Calculated properties

La3Pd4Ge4 (space group C2/m, #12); rev-vdW-DF2; density of states within about 0.4 eV of the Fermi level: 0.660 states/eV per atom
WTi2C2Si (space group P3m1, #156), Mn_Ti center (site 3 of 4), 1-in-16 replacement; r2SCAN (remark: doubtful: the cells may differ in a second way, such as a distortion that only some of them made, so their differences needn't come from the stated change); density of states within about 0.4 eV of the Fermi level: 0.388 states/eV per atom
TaMoS2Se2 (space group P2/m); LDA; density of states within about 0.4 eV of the Fermi level: 0.537 states/eV per atom
VCuGa2 (space group P4/mmm, #123), neutral vanadium-on-Cu antisite defect, cell size N_atoms = 32; TASK; density of states within about 0.4 eV of the Fermi level: 0.352 states/eV per atom
W2Ir5Pt (space group Amm2, #38), neutral v_W center (site 1 of 2), cell size N_atoms = 32; LDA; density of states within about 0.4 eV of the Fermi level: 0.587 states/eV per atom
Ba2Sr2Cu (space group P4/mmm, #123); HSE06; density of states within about 0.4 eV of the Fermi level: 0.904 states/eV per atom
YRh2NiB (space group P2/m), Mn substituting for Ni, 1 in 6; PBEsol; density of states within about 0.4 eV of the Fermi level: 0.250 states/eV per atom; spin polarisation near the Fermi level: -34.21 %; net spin moment of the cell: 2.811 μB; largest spin moment on one atom: 2.313 μB
Co3Cu2Al8 (space group Cmmm, #65); HSE06; density of states within about 0.4 eV of the Fermi level: 0.249 states/eV per atom
cubic scandium(III) nitride, Sb_Sc center, 1-in-16 replacement; PBEsol; density of states within about 0.4 eV of the Fermi level: 0.165 states/eV per atom
Cu3Au-type TaIr3; r²SCAN+rVV10; density of states within about 0.4 eV of the Fermi level: 0.347 states/eV per atom
BaIr2In9 (space group P6/mmm), Co substituting for Ir, 1 in 4; r2SCAN; density of states within about 0.4 eV of the Fermi level: 0.233 states/eV per atom
AgAuIn2Te8 (space group P-1, #2); PBEsol; density of states within about 0.4 eV of the Fermi level: 0.500 states/eV per atom; shear modulus (Hill average): 19.49 GPa; Young's modulus (Hill average): 51.56 GPa; Poisson's ratio (Hill average): 0.323; longitudinal speed of sound in a polycrystal: 3.101 km/s; transverse speed of sound in a polycrystal: 1.587 km/s
HfAgZn (space group P4/nmm, #129); optB88-vdW; density of states within about 0.4 eV of the Fermi level: 0.560 states/eV per atom
Pt7Cu (space group Fm-3m, #225); LDA; density of states within about 0.4 eV of the Fermi level: 1.188 states/eV per atom
Zr2Al3 (space group Fdd2, #43), Ti_Zr center, 1-in-12 replacement; HSE12s; density of states within about 0.4 eV of the Fermi level: 0.440 states/eV per atom
SrLaNiO4 (space group I4mm); HSE06; density of states within about 0.4 eV of the Fermi level: 0.091 states/eV per atom; spin polarisation near the Fermi level: 100 %; largest spin moment on one atom: 1.204 μB
ZrTi4Se10 (space group P-3m1, #164), neutral Se_i center, cell size N_atoms = 45; HSE06+D3(BJ) (remark: doubtful: the average over energy may be far from the value at the Fermi level itself, and can even change the other way); density of states within about 0.4 eV of the Fermi level: 0.108 states/eV per atom
LiMn3S4F2 (space group P-3m1, #164), Ge_Mn center (next to 3 F and 3 S), 1-in-9 replacement; LDA; density of states within about 0.4 eV of the Fermi level: 0.349 states/eV per atom; spin polarisation near the Fermi level: 48.46 %; net spin moment of the cell: 30.87 μB; largest spin moment on one atom: 4.232 μB
α-diplatinum silicide, Rh_Pt center, 1-in-16 replacement; HSE12 (remark: doubtful: the cell's symmetry or starting geometry may have kept it from a lower structure); density of states within about 0.4 eV of the Fermi level: 0.305 states/eV per atom
L12 Ni3Fe (space group Pm-3m), Rh substituting for Fe, 1 in 8; r²SCAN+rVV10; density of states within about 0.4 eV of the Fermi level: 0.699 states/eV per atom; spin polarisation near the Fermi level: -63.59 %; net spin moment of the cell: 40.45 μB; largest spin moment on one atom: 3.226 μB
Ta2Ag (space group P-1); HSE12s; density of states within about 0.4 eV of the Fermi level: 0.671 states/eV per atom
Cu2Ni3Ge2 (space group R-3m, #166), neutral H_i center, cell size N_atoms = 28; r²SCAN+rVV10; density of states within about 0.4 eV of the Fermi level: 0.388 states/eV per atom
Ta2W2S7Se (space group Cm, #8), P_S center (site 7 of 7), 1-in-21 replacement; rVV10; density of states within about 0.4 eV of the Fermi level: 0.373 states/eV per atom
NbTi3O8 (space group Pmm2, #25), neutral v_Ti center (site 2 of 3), cell size N_atoms = 24; HISS (remark: doubtful: a missing or small moment may come from starting with too little spin, or none); density of states within about 0.4 eV of the Fermi level: 0.355 states/eV per atom